Computed values

According to HSE06, BaGa2As2 in P21/c has a hole Fermi surface complexity factor (HSE06) of 4.1, a m_h* in the lightest direction (HSE06) of 0.44 m_e, a maximum effective mass of holes over all directions with the HSE06 hybrid functional of 0.96 m_e, a minimum vertical separation between the two highest valence bands near the VBM (HSE06) of 0.07 eV, an assured hole Fermi surface complexity factor (HSE06) of 4.1 and an assured m*_DOS,h (HSE06) of 1.50 m_e.

According to HSE06, Cu2Ga2Te3Se in C2 has a hole Fermi surface complexity factor (HSE06) of 1.3, a m_h* in the lightest direction (HSE06) of 0.42 m_e, a maximum effective mass of holes over all directions with the HSE06 hybrid functional of 0.47 m_e, a minimum vertical separation between the two highest valence bands near the VBM (HSE06) of 0.03 eV, an assured hole Fermi surface complexity factor (HSE06) of 1.3 and an assured m*_DOS,h (HSE06) of 0.53 m_e.

According to HSE06, Cu2Se3SnTeZn in No. 8 has a hole Fermi surface complexity factor (HSE06) of 1.1, a m_h* in the lightest direction (HSE06) of 0.19 m_e, a maximum effective mass of holes over all directions with the HSE06 hybrid functional of 1.49 m_e, a minimum vertical separation between the two highest valence bands near the VBM (HSE06) of 0.08 eV, an assured hole Fermi surface complexity factor (HSE06) of 1.1 and an assured m*_DOS,h (HSE06) of 0.42 m_e.

According to HSE06, BaCdSiSe4 in Ama2 has a hole Fermi surface complexity factor (HSE06) of 1.2, a m_h* in the lightest direction (HSE06) of 0.52 m_e, a maximum effective mass of holes over all directions with the HSE06 hybrid functional of 1.94 m_e, a minimum vertical separation between the two highest valence bands near the VBM (HSE06) of 0.06 eV, an assured hole Fermi surface complexity factor (HSE06) of 1.2 and an assured m*_DOS,h (HSE06) of 1.07 m_e.

According to HSE06, chalcopyrite cadmium tin phosphide has a hole Fermi surface complexity factor (HSE06) of 1.0, a m_h* in the lightest direction (HSE06) of 0.34 m_e, a maximum effective mass of holes over all directions with the HSE06 hybrid functional of 0.52 m_e, a minimum vertical separation between the two highest valence bands near the VBM (HSE06) of 0.06 eV, an assured hole Fermi surface complexity factor (HSE06) of 1.0 and an assured m*_DOS,h (HSE06) of 0.44 m_e.

At the HSE06 level, Ba2ZnAs2 in Ibam shows a hole Fermi surface complexity factor (HSE06) of 3.4, a m_h* in the lightest direction (HSE06) of 0.39 m_e, a maximum effective mass of holes over all directions with the HSE06 hybrid functional of 2.21 m_e, a minimum vertical separation between the two highest valence bands near the VBM (HSE06) of 0.04 eV, an assured hole Fermi surface complexity factor (HSE06) of 2.8 and an assured m*_DOS,h (HSE06) of 1.38 m_e.

At the HSE06 level, HgSe3Zn2 in No. 9 shows a hole Fermi surface complexity factor (HSE06) of 1.3, a m_h* in the lightest direction (HSE06) of 0.51 m_e, a maximum effective mass of holes over all directions with the HSE06 hybrid functional of 0.78 m_e, a minimum vertical separation between the two highest valence bands near the VBM (HSE06) of 0.03 eV, an assured hole Fermi surface complexity factor (HSE06) of 1.3 and an assured m*_DOS,h (HSE06) of 0.73 m_e.

According to HSE06, CdCu4Ge2S8Zn in No. 111 has a hole Fermi surface complexity factor (HSE06) of 2.0, a m_h* in the lightest direction (HSE06) of 0.81 m_e, a maximum effective mass of holes over all directions with the HSE06 hybrid functional of 0.89 m_e, a minimum vertical separation between the two highest valence bands near the VBM (HSE06) of 0.02 eV, an assured hole Fermi surface complexity factor (HSE06) of 2.0 and an assured m*_DOS,h (HSE06) of 1.30 m_e.

At the HSE06 level, AgCu3In4Te8 in No. 1 shows a hole Fermi surface complexity factor (HSE06) of 1.5, a m_h* in the lightest direction (HSE06) of 0.41 m_e, a maximum effective mass of holes over all directions with the HSE06 hybrid functional of 0.44 m_e, a minimum vertical separation between the two highest valence bands near the VBM (HSE06) of 0.01 eV, an assured hole Fermi surface complexity factor (HSE06) of 1.5 and an assured m*_DOS,h (HSE06) of 0.54 m_e.

At the HSE06 level, As3Mg2PSn2 in No. 5 shows a hole Fermi surface complexity factor (HSE06) of 1.0, a m_h* in the lightest direction (HSE06) of 0.28 m_e, a maximum effective mass of holes over all directions with the HSE06 hybrid functional of 0.97 m_e, a minimum vertical separation between the two highest valence bands near the VBM (HSE06) of 0.03 eV, an assured hole Fermi surface complexity factor (HSE06) of 1.0 and an assured m*_DOS,h (HSE06) of 0.49 m_e.

According to HSE06, Cu3Er3Sb4 in No. 220 (remark: without spin-orbit coupling) has a hole Fermi surface complexity factor (HSE06) of 10.7, a m_h* in the lightest direction (HSE06) of 0.74 m_e, a maximum effective mass of holes over all directions with the HSE06 hybrid functional of 0.74 m_e, a minimum vertical separation between the two highest valence bands near the VBM (HSE06) of 0.00 eV, an assured hole Fermi surface complexity factor (HSE06) of 10.7 and an assured m*_DOS,h (HSE06) of 3.58 m_e.

At the HSE06 level, AgCuInGaTe4 in I-4 shows a hole Fermi surface complexity factor (HSE06) of 1.0, a m_h* in the lightest direction (HSE06) of 0.35 m_e, a maximum effective mass of holes over all directions with the HSE06 hybrid functional of 0.47 m_e, a minimum vertical separation between the two highest valence bands near the VBM (HSE06) of 0.02 eV, an assured hole Fermi surface complexity factor (HSE06) of 1.0 and an assured m*_DOS,h (HSE06) of 0.43 m_e.

According to HSE06, CuAlSiSe4 in I-4 has a hole Fermi surface complexity factor (HSE06) of 4.4, a m_h* in the lightest direction (HSE06) of 0.63 m_e, a maximum effective mass of holes over all directions with the HSE06 hybrid functional of 8.60 m_e, a minimum vertical separation between the two highest valence bands near the VBM (HSE06) of 0.12 eV, an assured hole Fermi surface complexity factor (HSE06) of 1.4 and an assured m*_DOS,h (HSE06) of 1.12 m_e.

According to HSE06, Ag4CdGe2S7 in No. 9 has a hole Fermi surface complexity factor (HSE06) of 1.9, a m_h* in the lightest direction (HSE06) of 1.02 m_e, a maximum effective mass of holes over all directions with the HSE06 hybrid functional of 7.81 m_e, a minimum vertical separation between the two highest valence bands near the VBM (HSE06) of 0.04 eV, an assured hole Fermi surface complexity factor (HSE06) of 1.3 and an assured m*_DOS,h (HSE06) of 1.96 m_e.

According to HSE06, chalcopyrite BCuSe2 has a hole Fermi surface complexity factor (HSE06) of 1.0, a m_h* in the lightest direction (HSE06) of 0.39 m_e, a maximum effective mass of holes over all directions with the HSE06 hybrid functional of 0.65 m_e, a minimum vertical separation between the two highest valence bands near the VBM (HSE06) of 0.25 eV, an assured hole Fermi surface complexity factor (HSE06) of 1.0 and an assured m*_DOS,h (HSE06) of 0.52 m_e.

At the HSE06 level, stannite-type copper zinc germanium sulfide shows a hole Fermi surface complexity factor (HSE06) of 1.9, a m_h* in the lightest direction (HSE06) of 0.75 m_e, a maximum effective mass of holes over all directions with the HSE06 hybrid functional of 0.75 m_e, a minimum vertical separation between the two highest valence bands near the VBM (HSE06) of 0.02 eV, an assured hole Fermi surface complexity factor (HSE06) of 1.9 and an assured m*_DOS,h (HSE06) of 1.14 m_e.

According to HSE06, calcium monophosphide in No. 189 has a hole Fermi surface complexity factor (HSE06) of 1.2, a m_h* in the lightest direction (HSE06) of 0.37 m_e, a maximum effective mass of holes over all directions with the HSE06 hybrid functional of 0.64 m_e, a minimum vertical separation between the two highest valence bands near the VBM (HSE06) of 0.04 eV, an assured hole Fermi surface complexity factor (HSE06) of 1.2 and an assured m*_DOS,h (HSE06) of 0.58 m_e.

According to HSE06, β-gallium nitride has a hole Fermi surface complexity factor (HSE06) of 4.0, a m_h* in the lightest direction (HSE06) of 0.96 m_e, a maximum effective mass of holes over all directions with the HSE06 hybrid functional of 0.96 m_e, a minimum vertical separation between the two highest valence bands near the VBM (HSE06) of 0.00 eV, an assured hole Fermi surface complexity factor (HSE06) of 4.0 and an assured m*_DOS,h (HSE06) of 2.42 m_e.

According to HSE06, Cu2GeMgTe4 in No. 121 has a hole Fermi surface complexity factor (HSE06) of 1.5, a m_h* in the lightest direction (HSE06) of 0.42 m_e, a maximum effective mass of holes over all directions with the HSE06 hybrid functional of 0.48 m_e, a minimum vertical separation between the two highest valence bands near the VBM (HSE06) of 0.01 eV, an assured hole Fermi surface complexity factor (HSE06) of 1.5 and an assured m*_DOS,h (HSE06) of 0.60 m_e.

According to HSE06, kesterite Ag2ZnGeS4 in I-4 has a hole Fermi surface complexity factor (HSE06) of 1.4, a m_h* in the lightest direction (HSE06) of 0.79 m_e, a maximum effective mass of holes over all directions with the HSE06 hybrid functional of 1.18 m_e, a minimum vertical separation between the two highest valence bands near the VBM (HSE06) of 0.16 eV, an assured hole Fermi surface complexity factor (HSE06) of 1.4 and an assured m*_DOS,h (HSE06) of 1.30 m_e.

According to HSE06, AlGeO3 in No. 162 has a hole Fermi surface complexity factor (HSE06) of 1.4, a m_h* in the lightest direction (HSE06) of 0.33 m_e, a maximum effective mass of holes over all directions with the HSE06 hybrid functional of 1.61 m_e, a minimum vertical separation between the two highest valence bands near the VBM (HSE06) of 0.93 eV, an assured hole Fermi surface complexity factor (HSE06) of 1.4 and an assured m*_DOS,h (HSE06) of 0.90 m_e.

At the HSE06 level, Ba2SiTe4 in P21/m shows a hole Fermi surface complexity factor (HSE06) of 1.5, a m_h* in the lightest direction (HSE06) of 0.20 m_e, a maximum effective mass of holes over all directions with the HSE06 hybrid functional of 1.74 m_e, a minimum vertical separation between the two highest valence bands near the VBM (HSE06) of 0.34 eV, an assured hole Fermi surface complexity factor (HSE06) of 1.5 and an assured m*_DOS,h (HSE06) of 0.60 m_e.

According to HSE06, CdGe2MgP4 in No. 82 has a hole Fermi surface complexity factor (HSE06) of 0.9, a m_h* in the lightest direction (HSE06) of 0.37 m_e, a maximum effective mass of holes over all directions with the HSE06 hybrid functional of 0.58 m_e, a minimum vertical separation between the two highest valence bands near the VBM (HSE06) of 0.11 eV, an assured hole Fermi surface complexity factor (HSE06) of 0.9 and an assured m*_DOS,h (HSE06) of 0.47 m_e.

According to HSE06, Zn2Sn2Sb3P in C2 has a hole Fermi surface complexity factor (HSE06) of 1.2, a m_h* in the lightest direction (HSE06) of 0.10 m_e, a maximum effective mass of holes over all directions with the HSE06 hybrid functional of 0.83 m_e, a minimum vertical separation between the two highest valence bands near the VBM (HSE06) of 0.11 eV, an assured hole Fermi surface complexity factor (HSE06) of 1.2 and an assured m*_DOS,h (HSE06) of 0.21 m_e.